## Ag2Cu5 (R-3m), (11-20) surface, 4.0 Å film
r2SCAN results
work function Φ: 4.30 eV

## trigonal SnSi4C3Ge2 (P3m1, trigonal), neutral silicon-on-carbon antisite defect (next to 3 Si and 1 Sn), 30 atoms per supercell
SCAN results
N(E) within ~0.4 eV of EF: 0.138 states/eV per atom

## SrGa2Se2Te2 (Cccm), neutral Ga vacancy, 28-atom cell
r2SCAN results
remark: doubtful: the moment doesn't fit the electron count, so bands are partly filled on this k-mesh
total spin moment per cell: 0.500 μB
highest spin moment of any atom: 0.074 μB

## monoclinic Li2UBr6 (C2/m, monoclinic), (110)-oriented surface, slab thickness = 11.4 Å
PBEsol results
CBM depth below vacuum: 4.92 eV